Q: What does B3LYP-D4/C-PCM with no outer waters give for the aqueous species MoO2(HPO4)(H2PO4)(OH)(H2O)²⁻ (distorted octahedral, singlet, ligand bound by 2 phosphoryl O, protonated at phosphoryl O ×3; ligand, in any protonation state: phosphate)?
A: The shortest bond length from Mo to the ligand's phosphoryl O is 1.953 Å, the longest bond length from Mo to the ligand's phosphoryl O is 2.317 Å, the length of the terminal Mo–oxo bond is 1.705 Å, the Mo–OH bond length is 1.966 Å and the Mo–Ow bond distance is 2.328 Å.